* YTlSSe (P63mc), (11-20) surface, 8.0 Å film: TM EA 2.52 eV
* MnS2, sheet: PBEsol EA 5.71 eV